Calculated properties

Compound & Space group & Case & observed & Theory & Remark & Result \\
\hline
Cd6S5Se & C2 & neutral S-site vacancy (V(S)) (site 2 of 3), periodic cell with 36 atoms & - & r2SCAN & - & calculated widest band gap in the vicinity of the Fermi level 1.876 eV; calculated E_gap (HOMO-LUMO) 1.876 eV \\
Ag3TaSSe3 & R3m & - & - & B1WC & - & calculated widest band gap in the vicinity of the Fermi level 2.486 eV; calculated E_gap (HOMO-LUMO) 2.486 eV \\
AgVF6 & C2/m & neutral V vacancy, 32-atom cell & - & HSE06 & doubtful: the run may have ended in a false, metastable or unconverged electronic or spin state & calculated widest band gap in the vicinity of the Fermi level 1.224 eV; calculated E_gap (HOMO-LUMO) 0.355 eV; total spin magnetic moment of the cell 1 μ_B; highest spin moment of any atom 0.821 μ_B \\
pyrite-type SnO2 & Pa-3 & - & SnO2 (P42/mnm): band gap = 3.6 eV (n-type) & HSE06 & - & calculated widest band gap in the vicinity of the Fermi level 2.590 eV; calculated E_gap (HOMO-LUMO) 2.590 eV \\